Simulation summary

Task: estimate the r²SCAN result for Sr<sub>4</sub>Al<sub>6</sub>CrO<sub>16</sub> in I-4m2, tetragonal.
Answer: ΔE(VB1–VB2) 0.38 eV

Q: What does r2SCAN+rVV10 give for C<sub>4</sub>H<sub>5</sub>N<sub>2</sub>O<sub>3</sub>P in P2<sub>1</sub>/c, monoclinic?
A: The ΔE(VB1–VB2) is 0.00 eV.

Task: estimate the r²SCAN result for Ca9CdO10 in C2/m.
Answer: ΔE(VB1–VB2) 0.00 eV

Task: estimate the r2SCAN+rVV10 result for Ag<sub>4</sub>HfSe<sub>4</sub> in I-42m, tetragonal.
Answer: ΔE(VB1–VB2) 0.03 eV

Task: estimate the r2SCAN+rVV10 result for Cs<sub>2</sub>Hg<sub>2</sub>I<sub>4</sub>Br<sub>2</sub>·H<sub>2</sub>O in Pc, monoclinic.
Answer: ΔE(VB1–VB2) 0.01 eV

Task: estimate the r2SCAN+rVV10 result for K<sub>3</sub>CdIn<sub>3</sub>Br<sub>8</sub> in R-3m, rhombohedral.
Answer: ΔE(VB1–VB2) 0.01 eV

Task: estimate the r2SCAN+rVV10 result for Cs<sub>3</sub>NdDy<sub>2</sub>Te<sub>6</sub> in C2/m, monoclinic.
Answer: ΔE(VB1–VB2) 0.00 eV

Q: What does r2SCAN+rVV10 give for Ba<sub>6</sub>RhAs<sub>2</sub>I<sub>3</sub> in C2/m, monoclinic?
A: The ΔE(VB1–VB2) is 0.00 eV.

Task: estimate the r2SCAN+rVV10 result for spinel Rb<sub>2</sub>Hg(CN)<sub>4</sub>.
Answer: ΔE(VB1–VB2) 0.00 eV

Q: What does r2SCAN+rVV10 give for C<sub>4</sub>H<sub>4</sub>N<sub>4</sub>O<sub>8</sub> in P-1, triclinic?
A: The ΔE(VB1–VB2) is 0.00 eV.

Task: estimate the r2SCAN+rVV10 result for C<sub>8</sub>H<sub>7</sub>ClFNO in Cc, monoclinic.
Answer: ΔE(VB1–VB2) 0.00 eV

Task: estimate the r2SCAN+rVV10 result for double perovskite Cs<sub>2</sub>KTbCl<sub>6</sub>.
Answer: ΔE(VB1–VB2) 0.00 eV

Task: estimate the r²SCAN result for CsAlGeO4 in Imm2.
Answer: ΔE(VB1–VB2) 0.00 eV

Q: What does r2SCAN+rVV10 give for C<sub>18</sub>H<sub>17</sub>IO<sub>3</sub> in P2<sub>1</sub>, monoclinic?
A: The ΔE(VB1–VB2) is 0.54 eV.

Task: estimate the r²SCAN result for CsRbK2V2O7 in C2/m.
Answer: ΔE(VB1–VB2) 0.03 eV

Q: What does r2SCAN+rVV10 give for C6N4S2Cl2 in P21/c?
A: The ΔE(VB1–VB2) is 0.00 eV.

Task: estimate the r²SCAN result for Sr<sub>2</sub>LaTaO<sub>6</sub> in C2/m, monoclinic.
Answer: ΔE(VB1–VB2) 0.04 eV

Task: estimate the r²SCAN result for Tm<sub>4</sub>(Te<sub>4</sub>O<sub>10</sub>)(SO<sub>4</sub>)<sub>4</sub> in P-1, triclinic.
Answer: ΔE(VB1–VB2) 0.03 eV

Q: What does r²SCAN give for Ta<sub>2</sub>Ir<sub>2</sub>AlSb in I-42d, tetragonal?
A: The ΔE(VB1–VB2) is 0.00 eV.

Task: estimate the r2SCAN+rVV10 result for Cs<sub>3</sub>KSe<sub>2</sub> in P-4m2, tetragonal.
Answer: ΔE(VB1–VB2) 0.04 eV

Q: What does r²SCAN give for TlPr(SeO<sub>4</sub>)<sub>2</sub> in R-3, rhombohedral?
A: The ΔE(VB1–VB2) is 0.23 eV.

Q: What does r²SCAN give for AgSc<sub>5</sub>S<sub>8</sub> in F-43m, cubic?
A: The ΔE(VB1–VB2) is 0.00 eV.

Task: estimate the r²SCAN result for LiTl2AlCl6 in Fm-3m.
Answer: ΔE(VB1–VB2) 0.00 eV

Q: What does r2SCAN+rVV10 give for C<sub>8</sub>H<sub>11</sub>N<sub>3</sub>O<sub>4</sub>Zn in P-1, triclinic?
A: The ΔE(VB1–VB2) is 0.05 eV.

Task: estimate the r2SCAN+rVV10 result for LiCuGa<sub>2</sub>Te<sub>4</sub> in I-4, tetragonal.
Answer: ΔE(VB1–VB2) 0.02 eV

Task: estimate the r²SCAN result for RbLaGe(CN<sub>2</sub>)<sub>4</sub> in I-4, tetragonal.
Answer: ΔE(VB1–VB2) 0.22 eV

Q: What does r2SCAN+rVV10 give for TlTaH<sub>2</sub>Cl<sub>8</sub> in P-1, triclinic?
A: The ΔE(VB1–VB2) is 0.18 eV.

Task: estimate the r2SCAN+rVV10 result for C<sub>9</sub>H<sub>8</sub>F<sub>7</sub>NSi in P-1, triclinic.
Answer: ΔE(VB1–VB2) 0.15 eV

Q: What does r²SCAN give for Ca3Hf3WN8 in R-3m?
A: The ΔE(VB1–VB2) is 0.00 eV.

Q: What does r2SCAN+rVV10 give for Na<sub>6</sub>ZnBr<sub>8</sub> in Fm-3m, cubic?
A: The ΔE(VB1–VB2) is 0.00 eV.

Q: What does r2SCAN+rVV10 give for RbKS<sub>2</sub> in P-62m, hexagonal?
A: The ΔE(VB1–VB2) is 0.00 eV.

Task: estimate the r²SCAN result for LiNbCoGa in F-43m, cubic.
Answer: ΔE(VB1–VB2) 1.24 eV